formula & symmetry & system & method & remark & result & experiment \\
\hline
(XeF$_{2}$)(TeF$_{6}$) & R$\bar{3}$ & - & r2SCAN+rVV10 & - & magnetization M 0.00 μB/atom & - \\
Ta$_{3}$IrAl$_{2}$ & P6/mmm & (10$\bar{1}$0) face & DFT-r2SCAN & - & E$_{vac}$ − E$_{F}$ 4.46 eV & - \\
CsSc$_{9}$In$_{8}$Hf$_{3}$Se$_{24}$ & R$\bar{3}$m & - & r2SCAN+rVV10 & - & density ρ 5.20 g/cm^3; E$_{compound}$ − E$_{competing}$ phases 43 meV per atom; E$_{coh}$ 4.66 eV atom⁻¹ & - \\
CaCu5-type LaCu$_{5}$ & - & - & DFT-r2SCAN & - & magnetization M 0.00 μB/atom & - \\
chalcopyrite CuBTe$_{2}$ & - & - & DFT-HSE06 & - & theoretical bandgap 1.78 eV & - \\
VO(AsO$_{4}$) & P4$_{2}$/mbc & (201) face & r2SCAN+rVV10 & - & ionization potential (IP) 8.64 eV & - \\
Ba$_{8}$Ti$_{6}$O$_{19}$(O$_{2}$) & P4/nmm & - & r2SCAN+U+rVV10 & - & atomic volume 13.7 Å³ per atom & - \\
ferrotapiolite (FeTa$_{2}$O$_{6}$) & - & - & r2SCAN+rVV10 & - & largest site-resolved magnetic moment 3.45 μB; volume magnetization μ$_{0M}$ 0.00 T; energetic preference for ferromagnetism over the lowest-lying alternative ordering -3 meV per magnetic atom & ordered moment 4.08 μB (for Fe) \\
Ir$_{3}$O$_{6}$(O$_{2}$) & P2$_{1}$/c & (100) face & DFT-r2SCAN & on (100), nearest to O & r2SCAN H$_{2}$O(g) dissociative chemisorption barrier 0.34 eV & - \\
Fe2As & R-3m & - & DFT-r2SCAN & - & G 50 GPa; Young's modulus (Y) 130 GPa & - \\
Hf$_{4}$TlGaPbN$_{2}$ & Pmn2$_{1}$ & - & DFT-r2SCAN & - & density ρ 12.75 g/cm^3; E$_{compound}$ − E$_{competing}$ phases 119 meV per atom; E$_{coh}$ 5.69 eV atom⁻¹; density of states at the Fermi energy 0.35 per eV per atom & - \\
Mg$_{2}$In$_{4}$Te$_{5}$ & P$\bar{6}$m2 & - & r2SCAN+rVV10 & - & magnetization M 0.00 μB/atom & - \\